First-principles data

At the HSE03 level, the (110) surface of RuCoNi (I4mm) (10.8 Å film) (remark: doubtful: it includes the strain energy of another functional's geometry) shows a surface energy of 1.9 J/m2.

At the DFT (PBEsol) level, the (10-10) surface of Ca3ZnAl3Ge2 (P-62m) (18.1 Å film) shows a D(E) averaged from about 0.2 eV below to about 0.2 eV above EF of 0.348 states/eV per atom.

According to hybrid DFT (HSE06), the neutral As vacancy (VAs) (site 3 of 4) in monoclinic In4GaPAs4 (Cm) (30-atom cell) has a theoretical width of the largest electronic gap close to EF of 1.074 eV and a theoretical energy gap between occupied and unoccupied states of 0.000 eV.

At the rVV10 level, a 2D form of monoclinic LiTlCl4 (C2/m) (1 layer) shows an electron affinity of 6.1 eV.

According to r2SCAN+D3(BJ), the (001) face of monoclinic RhNbO4 (P2/c) (7.7 Å film) has a surface energy of 1.9 J/m2.

At the AM05 level, Ni at the Fe position (NiFe) in tetragonal FeAuZn (P4/nmm) (1 in 8) (remark: doubtful: it includes the strain energy of another functional's geometry) shows a substitution energy E_sub of -0.4 eV.

According to DFT (r2SCAN), a neutral Pt vacancy in Rh4PtGa5 (P4/mmm) (40-atom cell) has an average displacement of first-nearest-neighbor atoms away from the defect site of -0.059 Å and a largest host-atom relaxation distance of 0.095 Å.

At the DFT (r2SCAN) level, the (0001) face of trigonal Ti6Al2O (P-3m1) (4.6 Å film) shows a mean nearest-neighbour distance of 2.227 Å, a height difference between the highest and lowest nuclei in the film of 2.380 Å and a closest atom–atom distance of 2.050 Å.

According to v2-sregTM, the (001) face of rock-salt strontium polonide (13.5 Å film) has an ionization energy of 4.5 eV.

At the hybrid DFT (HSE06) level, tetragonal Zr4AuGa (P4/mcc) shows a theoretical Eg of 0.0 eV.

According to hybrid DFT (HSE06), the (11-20) face of trigonal PdCo2NiGe2 (P3m1) (8.0 Å film) (remark: doubtful: it includes the strain energy of another functional's geometry) has a surface energy of 0.9 J/m2.

According to DFT (r2SCAN), a neutral Mg-on-Li antisite (site 1 of 2) in Li2MgRuO4 (P2/m) (32-atom cell, from the pure elements) has a formation enthalpy of -1.0 eV.

At the MACE-MPA-0 (machine-learned potential) level, monoclinic Sr3Pd2Ge4 (C2/m) shows a bulk modulus B of 51 GPa.

According to r2SCAN+SOC, the (11-20) face of rhombohedral cesium hexafluoroaurate (R-3) (11.9 Å film) has an ionization energy of 9.0 eV.

According to hybrid DFT (HSE06), a (100) film of ZrAuCu (about 8 Å thick, with Pt for the outermost Au) (remark: doubtful) has an E_vac − EF of 4.0 eV.

At the hybrid DFT (HSE06) level, rhombohedral CaPd4Ga2Al (R-3m) shows a D(E) averaged from about 0.2 eV below to about 0.2 eV above EF of 0.315 states/eV per atom.

According to hybrid DFT (HSE06), Cd substituting for Ca (14-fold site) in Ca5MgGa2 (Fmmm) (1 in 20) has a D(E) averaged from about 0.4 eV below to about 0.4 eV above EF of 0.635 states/eV per atom.

At the DFT (r2SCAN) level, Au at the Pt position (AuPt) (next to 8 Pt and 4 Y) in tetragonal YCrPt6 (P4/mmm) (1 in 24) shows a D(E) averaged from about 0.4 eV below to about 0.4 eV above EF of 0.869 states/eV per atom, a degree of spin polarisation around EF of 35.13 %, a total spin magnetic moment of the cell of 11.46 μ_B and a maximum local spin moment of 3.272 μ_B.

According to mBEEF, the neutral Zr vacancy (VZr) (next to 12 Zr) in tetragonal MgZr3 (P4/mmm) (36-atom cell) has a D(E) averaged from about 0.4 eV below to about 0.4 eV above EF of 1.026 states/eV per atom.

According to DFT (r2SCAN), the (100) face of tetragonal HfPd4In3 (I4/mmm) (9.3 Å film) has a D(E) averaged from about 0.2 eV below to about 0.2 eV above EF of 0.432 states/eV per atom.

At the r2SCAN+rVV10 level, the (100) face of monoclinic Fe4Pt3Pd2 (C2/m) (8.0 Å film) shows an E_vac − EF of 4.6 eV.

At the MS0 level, the (010) face of orthorhombic Sr2CdSb2 (Cmc2_1) (8.8 Å film) shows a theoretical lowest direct bandgap of 0.770 eV.

According to rev-vdW-DF2, Pt6PdSn (P4/mmm) has a D(E) averaged from about 0.4 eV below to about 0.4 eV above EF of 1.016 states/eV per atom.

At the MS-PBEl level, tetragonal HfTaAg (P4/nmm) shows a D(E) averaged from about 0.2 eV below to about 0.2 eV above EF of 0.826 states/eV per atom.